According to HSE06 on r2SCAN geometries, a Ga atom (bonded to 4 O; to 5 O without the defect; 2.13 Å from the defect) at an O vacancy (charge 0; the missing O was bonded to 3 Ga; nearest metals Ga at 1.7 Å, Ga at 1.7 Å, Ga at 2.1 Å, Ga at 3.1 Å and Ga at 3.2 Å) in glassy Ga₂O₃ (remark: such values missed their lab check; a learned potential made the glass) has a ⁷¹Ga quadrupole coupling C_Q (eQV_zz/h) of -20.0 MHz.
At the LAK on r2SCAN geometries level, a Ga atom (bonded to 5 O; 2.82 Å from the defect) at interstitial H (charge -1; as H on metal; nearest metals Ga at 1.5 Å, Ga at 2.5 Å, Ga at 2.8 Å, Ga at 2.9 Å and Ga at 2.9 Å) in amorphous Ga-Zn oxide (Ga:Zn = 5:1) (remark: such values missed their lab check; a learned potential made the glass; usually not the lowest form at this charge; includes a lasting rearrangement of the glass) shows a ⁷¹Ga quadrupole coupling C_Q (eQV_zz/h) of 13.9 MHz.
At the HSE06 on r2SCAN geometries level, a Ga atom (bonded to 4 O; 3.55 Å from the defect) at an O vacancy holding two H (charge +2; as one H on metal and a hydroxyl; the missing O was bonded to 2 Ga and 1 Zn; nearest metals Ga at 1.7 Å, Zn at 2.0 Å, Ga at 2.5 Å, Zn at 2.9 Å and Ga at 3.1 Å) in amorphous Ga-Zn-O with Ga:Zn = 2:1 (remark: such values missed their lab check; a learned potential made the glass; includes a lasting rearrangement of the glass) shows a ⁷¹Ga quadrupole coupling C_Q (eQV_zz/h) of 10.2 MHz.
According to LAK on r2SCAN geometries, a Ga atom (bonded to 5 O and 1 H; to 6 O without the defect; 2.11 Å from the defect) at an O vacancy holding one H (charge +1; as H on metal; the missing O was bonded to 1 In and 3 Ga; nearest metals Ga at 1.9 Å, Ga at 2.1 Å, Ga at 2.5 Å, In at 2.5 Å and Ga at 3.2 Å) in amorphous In-Ga-Zn oxide (In:Ga:Zn = 1:4:1) (remark: such values missed their lab check; a learned potential made the glass) has a ⁷¹Ga quadrupole coupling C_Q (eQV_zz/h) of -15.2 MHz.